DFT results

Q: What does HSE06 hybrid DFT give for NpTl2O2Cl4 (space group C2/m)?
A: The computed bandgap energy is 2.80 eV.

Task: estimate the r2SCAN+rVV10 result for KLiSeCl6 (space group P312).
Answer: computed bandgap energy 3.21 eV

Q: What does r2SCAN+U give for FeCu4Li3O8 (space group C2/m)?
A: The computed bandgap energy is 0.00 eV.

Task: estimate the r2SCAN meta-GGA result for SrPd9Ge3 (space group C2/m).
Answer: computed bandgap energy 0.00 eV

Task: estimate the r2SCAN meta-GGA result for InAg2Ba8 (space group C2/m).
Answer: computed bandgap energy 0.00 eV

Task: estimate the HSE06 hybrid DFT result for LiNO2·H2O (space group P21/c).
Answer: computed bandgap energy 4.80 eV

Q: What does HSE06 hybrid DFT give for C14H20N2S2 (space group P21/c)?
A: The computed bandgap energy is 3.27 eV.

Q: What does HSE06 hybrid DFT give for ZnAgPO4 (space group I-4)?
A: The computed bandgap energy is 3.78 eV.

Q: What does HSE06 hybrid DFT give for SrLa2GeN4 (space group Cmcm)?
A: The computed bandgap energy is 1.54 eV.

Q: What does HSE06 hybrid DFT give for NaAg2Cl4 (space group Imma)?
A: The computed bandgap energy is 0.00 eV.

Task: estimate the HSE06 hybrid DFT result for AgY5Se8 (space group F-43m).
Answer: computed bandgap energy 2.53 eV

Task: estimate the r2SCAN meta-GGA result for SrNb2O3(PO4)2 (space group R-3m).
Answer: computed bandgap energy 2.38 eV

Q: What does r2SCAN+rVV10 give for MgBaRb2Cl6 (space group P21/c)?
A: The computed bandgap energy is 5.89 eV.

Q: What does HSE06 hybrid DFT give for C14H9NOS (space group P21)?
A: The computed bandgap energy is 3.44 eV.

Task: estimate the HSE06 hybrid DFT result for SnLa6Ge2Te3 (space group C2/m).
Answer: computed bandgap energy 0.00 eV

Q: What does HSE06 hybrid DFT give for MgCaGe (space group P4/nmm)?
A: The computed bandgap energy is 0.50 eV.

Task: estimate the GW (G0W0 from HSE06) result for TiS2 (space group R-3m).
Answer: computed bandgap energy 0.85 eV
Experimentally, TiS2 (C6 (CdI2 type), P-3m1) has an optical gap of 0.7 eV (298 K, near-stoichiometric, slightly Ti-rich).

Q: What does r2SCAN meta-GGA give for Ni4Au2Si7 (space group C2/m)?
A: The computed bandgap energy is 0.00 eV.

Task: estimate the r2SCAN meta-GGA result for Al4Ga2Ba3 (space group P-6m2).
Answer: computed bandgap energy 0.00 eV

Task: estimate the HSE06 hybrid DFT result for Cu2OF2 (space group Ibam).
Answer: computed bandgap energy 2.39 eV

Q: What does r2SCAN meta-GGA give for RhWTaTi (space group P4mm)?
A: The computed bandgap energy is 0.00 eV.

Q: What does HSE06 hybrid DFT give for CdAg2SiTe4 (space group I-42m)?
A: The computed bandgap energy is 1.11 eV.

Task: estimate the r2SCAN meta-GGA result for Ag8Ba2Se7 (space group Pmn21).
Answer: computed bandgap energy 0.84 eV

Q: What does HSE06 hybrid DFT give for UKBr6 (space group Cc)?
A: The computed bandgap energy is 2.91 eV.